First-principles data

Al2Si2S5O (Cm, no. 8) by SevenNet-0 (machine-learned potential) -> ΔHf -1.02 eV/atom
CsPdO6Br (P312) by r²SCAN (remark: without LO-TO splitting) -> ω_max(Γ) 664 cm^-1
SrAgZnGa (R3m), on the lattice of SrPdZnGa by HSE06 -> theoretical energy gap 0.00 eV
PdAg3Zn4 (P4/mmm) by N12 -> average DOS within approximately ±0.2 eV of the Fermi level 0.289 states/eV per atom
TaNi2Si2 (I4/mmm, no. 139) by HSE06 -> ΔHf -0.57 eV/atom
H4NI (P4/nmm) by HSE06+BSE -> index of refraction at 589 nm (excitons included) 2.003 [measured: H4NI (Fm-3m): refractive index = 1.703 (at 589 nm, 293 K)]
CsRbCdZn2O4 (Cm) by HSE06 -> ω_max(Γ) of the simulation cell 480.8 cm^-1
Mg2Cd3ZnS6 (C222, no. 21) by GLLB-SC -> theoretical minimum vertical band gap 3.524 eV
VMoSiGe3 (Cm, no. 8) by PET-OMat-S (machine-learned potential) -> average volume per atom 14.6 Å³ per atom
Cs5RbCl2Br4 (C2/m, no. 12) by r2SCAN+D3(BJ) -> me* 0.39 m_0
sodium tetrathiotantalate (P-43m, no. 215) by LDA -> ΔHf -1.11 eV/atom
ordered In0.5Al0.5Bi (Pmmn, no. 59) by MACE-MPA-0 (machine-learned potential) -> ΔHf 0.10 eV/atom
Pb4SnSTe4 (R3m, no. 160) by TASK (remark: doubtful) -> me* 0.17 m_0
Sc3RuGa2Al3 (P-62m, no. 189) by HSE06 (remark: doubtful: it includes the strain energy of another functional's geometry) -> ΔHf -0.76 eV/atom
ScHf5 (P-62m, no. 189) by r²SCAN -> basal-plane resistivity due to electron-phonon scattering at 300 K 36.90 uOhm cm, c-axis resistivity due to electron-phonon scattering at 300 K 38.60 uOhm cm, λep 0.312, electronic MFP λe (T = 300 K) 5.181 nm
Cu2ZnAsS4 (I-42m, no. 121) by PBEsol -> average DOS within approximately ±0.2 eV of the Fermi level 0.388 states/eV per atom, Voigt–Reuss–Hill shear modulus 18.34 GPa, VRH-averaged elastic modulus E 51.12 GPa, C11 104.0 GPa, C12 68.42 GPa, C13 69.52 GPa